Simulation summary

| crystal | symmetry | method | enthalpy of formation [eV/atom] |
|---|---|---|---|
| GdB₆ | Pm-3m | revPBE+D3 | -0.49 |
| CsAg₅Te₃ | P4₂/mnm | HSE06, corrected for spin-orbit coupling | -0.41 |
| half-Heusler HoNiSb | - | vdW-DF2 | -0.80 |
| hexagonal ReB2 | P63/mmc | r2SCAN+D3 | -0.47 |